We ran DFT-r2SCAN on ScCo$_7$Ga$_{16}$ in I4/mmm and found that its modulus of rigidity (G) is 53 GPa and its Young's modulus E is 135 GPa.

We ran DFT-r2SCAN on HfZrC in F-43m and found that its cell volume per atom is 17 A^3/atom.

We ran DFT-r2SCAN on Ta$_5$Fe$_5$Ru$_5$Ga$_3$Al$_2$ in P4/nmm and found that its bulk modulus B is 202 GPa.

We ran r²SCAN+U on Ba$_8$Cu$_3$(HAsO$_4$)(AsO$_4$)$_6$(SO$_4$) in P1 and found that its cell volume per atom is 17 A^3/atom.

When Y$_5$Ni$_6$ in Cmmm is calculated with DFT-r2SCAN, the formation energy is -0.4 eV/atom.

We ran DFT-r2SCAN on Ga3BAs4 in I-42m and found that its ρ is 5.36 g/cc, its ΔE vs. competing phases is 81 meV/atom and its cohesive energy E$_c$ is 3.56 eV/atom.

When ordered NiGe$_{0.25}$Si$_{1.75}$ in P$\bar{4}$3m is calculated with DFT-PBEsol, the computed E$_g$ is 0.0 eV.

We ran r²SCAN+D4 on tungsten sulfoselenide in P$\bar{3}$m1 and found that its bulk modulus B is 54 GPa.

We ran DFT-HSE06 on LiSrScN2 in P21/c and found that its computed direct band gap is 3.23 eV and its computed band gap with SOC is 3.20 eV.

We ran r²SCAN+rVV10 on the Ca$_4$P$_2$O(213) surface in I$\bar{4}$2d (remark: perhaps lowered by a distortion) and found that its surface energy γ is 0.8 J/m^2.

We ran DFT-r2SCAN on LiCuZnAl$_2$Se$_2$S$_3$ in C222$_1$ and found that its bulk modulus B is 64 GPa.

We ran r²SCANh on Mg$_{13}$BeSn$_{13}$SiP$_{28}$ in C2 and found that its ρ is 3.39 g/cc and its ΔE vs. competing phases is 12 meV/atom.

We ran DFT-r2SCAN on the anti-K2NiF4-type Sr$_4$P$_2$O(110) surface and found that its surface energy γ is 0.6 J/m^2.

When ZnRe$_2$N$_4$ in P6$_3$/mmc (carriers: electrons) is calculated with HSE06 with spin-orbit coupling where it matters, at 300 K, the electron density-of-states effective mass (HSE06) is 1.73 m0.

We ran DFT-r2SCAN on Fe$_4$Co$_2$GaSb$_2$ in Cmcm and found that its magnetic moment per atom is 1.6 μB/atom.

When SrPtF$_6$ in R$\bar{3}$ is calculated with r²SCAN0, the formation energy is -2.7 eV/atom.

We ran r²SCAN+rVV10 on Ag8Cd3MnGe4Te8Se8 in C2 and found that its formation energy is -0.2 eV/atom.

We ran DFT-r2SCAN on Pb$_2$Be$_8$AlTaO$_{14}$ in Pmc2$_1$ and found that its cell volume per atom is 9 A^3/atom.

When monoclinic tungsten dioxide is calculated with DFT-HSE06, the HSE06 bulk modulus is 308 GPa, the elastic shear modulus μ at the HSE06 level is 151 GPa and the Young's modulus E from the HSE06 hybrid functional is 390 GPa.

We ran DFT-r2SCAN on the (311) surface of ZrRuB in Pmma and found that its WF is 4.0 eV.

When Ba4Sc3O8 in I4/mmm is calculated with DFT-r2SCAN, the ρ is 5.33 g/cc, the ΔE vs. competing phases is 50 meV/atom and the cohesive energy E$_c$ is 6.10 eV/atom.

We ran DFT-r2SCAN on ordered In$_{0.5}$Al$_{0.5}$F$_3$ in R$\bar{3}$ and found that its modulus of rigidity (G) is 38 GPa and its Young's modulus E is 80 GPa.

When Sn$_3$Ge$_{20}$ in Pm$\bar{3}$n is calculated with DFT-HSE06, the computed direct band gap is 1.83 eV.

When Va$_\text{B}^{0}$ in alpha-europium(II) metaborate is calculated with DFT-r2SCAN, the total magnetic moment change ΔM upon vacancy formation is -3 μB.